With r²SCAN, we obtain for Nb₂CN in P4/mmm (uniaxially strained by +4.5% along [100], zero transverse strain) a mean distance to the nearest neighbour of 2.224 Å, a shortest distance from N to its first shell of neighbours of 2.224 Å and a longest distance from N to its first shell of neighbours of 2.273 Å. With PET-MAD-S 1.6 (machine-learned potential), we obtain for NbMoTiVSi₄ in Pmm2 (biaxially strained by +2.4% in the (010) plane, cell otherwise fixed) an energy relative to the unstrained cell of 15.92 meV/atom and a mean in-plane stress, positive in tension of 6.661 GPa.